Simulation summary

ytterbium iridium silicide (YbIrSi) in Pnma, no. 62
functional: r2SCAN
reflectivity at 450 nm: 41 %
reflectivity at 550 nm: 42 %
reflectivity at 633 nm: 47 %
reflectivity at 650 nm: 48 %

BaCaPd4In2 in P-6m2
functional: r2SCAN
reflectivity at 450 nm: 41 %
reflectivity at 550 nm: 52 %
reflectivity at 633 nm: 52 %
reflectivity at 650 nm: 54 %

La-Rh-In compound LaRh2In in P63/mmc, no. 194
functional: r2SCAN
reflectivity at 450 nm: 54 %
reflectivity at 550 nm: 59 %
reflectivity at 633 nm: 57 %
reflectivity at 650 nm: 56 %

YbMgTl2 in Fm-3m
functional: r2SCAN
reflectivity at 450 nm: 53 %
reflectivity at 550 nm: 77 %
reflectivity at 633 nm: 82 %
reflectivity at 650 nm: 82 %

strontium nickel silver arsenide (Sr2NiAgAs2) in P-6m2, no. 187
functional: r2SCAN
reflectivity at 450 nm: 36 %
reflectivity at 550 nm: 32 %
reflectivity at 633 nm: 31 %
reflectivity at 650 nm: 30 %

La3Al4Sn2 in C2/m
functional: r2SCAN
reflectivity at 450 nm: 46 %
reflectivity at 550 nm: 46 %
reflectivity at 633 nm: 51 %
reflectivity at 650 nm: 52 %

Ca-Cu-Al compound Ca3Cu3Al8 in C2/m, no. 12
functional: r2SCAN
reflectivity at 450 nm: 62 %
reflectivity at 550 nm: 61 %
reflectivity at 633 nm: 63 %
reflectivity at 650 nm: 62 %

Ba-Zn compound Ba2Zn3 in Cmce, no. 64
functional: r2SCAN
reflectivity at 450 nm: 57 %
reflectivity at 550 nm: 54 %
reflectivity at 633 nm: 56 %
reflectivity at 650 nm: 56 %